Q: What does ωB97M-V//ωB97X-D3(BJ) give for gaseous Si(OMe)2(OPh) (name: dimethoxo(phenoxo)silicon) (remark: not checked against measurements)?
A: The adiabatic electron affinity EA_ad is 1.97 eV.

Q: What does B2GP-PLYP-D3(BJ)//ωB97X-D3(BJ) give for gaseous OCH3 (name: methoxy radical)?
A: The adiabatic electron affinity EA_ad is 1.50 eV.

Task: estimate the PBE0-D3(BJ)//ωB97X-D3(BJ) result for gaseous Mo(NMe2)4 (name: tetrakis(dimethylamido)molybdenum) (remark: not checked against measurements; the ion is at best metastable).
Answer: adiabatic electron affinity EA_ad -0.21 eV and vertical detachment energy (VDE) of the anion 0.39 eV

Q: What does ωB97M-V//ωB97X-D3(BJ) give for gaseous ZrPhCl2 (name: dichloro(phenyl)zirconium) (remark: not checked against measurements; a ground state's spin is unsure)?
A: The adiabatic electron affinity EA_ad is 1.28 eV.

Q: What does B2GP-PLYP-D3(BJ)//ωB97X-D3(BJ) give for gaseous CF3SH (name: trifluoromethanethiol) (remark: not checked against measurements)?
A: The adiabatic electron affinity (anion is a weakly bound complex of fragments) is 0.90 eV and the VDE (anion optimizes to a loose complex of fragments) is 2.66 eV.

Task: estimate the ωB97M-V//ωB97X-D3(BJ) result for gaseous HfCl3(OH2) (name: aquatrichlorohafnium) (remark: not checked against measurements).
Answer: adiabatic electron affinity EA_ad 1.10 eV

Task: estimate the B2GP-PLYP-D3(BJ)//ωB97X-D3(BJ) result for gaseous ZnMe(NiPr2) (name: (diisopropylamido)(methyl)zinc) (remark: not checked against measurements; the ion is at best metastable).
Answer: adiabatic electron affinity EA_ad -0.45 eV and vertical detachment energy (VDE) of the anion 0.50 eV

Q: What does ωB97M-V//ωB97X-D3(BJ) give for gaseous GaH3(NH3) (name: amminetrihydridogallium) (remark: not checked against measurements; the ion is at best metastable; a dipole-bound anion wouldn't show in this basis)?
A: The adiabatic electron affinity (anion is a weakly bound complex of fragments) is -0.34 eV.

Task: estimate the CCSD(T)//ωB97X-D3(BJ) result for gaseous SeH(SiH3) (name: hydrido(silyl)selenium) (remark: not checked against measurements; the ion is at best metastable).
Answer: adiabatic electron affinity EA_ad -0.30 eV and vertical detachment energy (VDE) of the anion 1.23 eV

Task: estimate the ωB97M-V//ωB97X-D3(BJ) result for gaseous Rh(OH2) (name: aquarhodium) (remark: not checked against measurements; a ground state's spin is unsure).
Answer: adiabatic electron affinity (anion is a weakly bound complex of fragments) 0.85 eV

Q: What does PBE0-D3(BJ)//ωB97X-D3(BJ) give for gaseous GeMe3(acac) (name: (acetylacetonato)trimethylgermane) (remark: not checked against measurements; the ion is at best metastable)?
A: The adiabatic electron affinity EA_ad is 0.09 eV and the vertical detachment energy (VDE) of the anion is 0.63 eV.

Task: estimate the PBE0-D3(BJ)//ωB97X-D3(BJ) result for gaseous SnMe3(NMe2) (name: (dimethylamido)trimethyltin) (remark: not checked against measurements; the ion is at best metastable).
Answer: adiabatic electron affinity EA_ad -0.42 eV and vertical detachment energy (VDE) of the anion 0.95 eV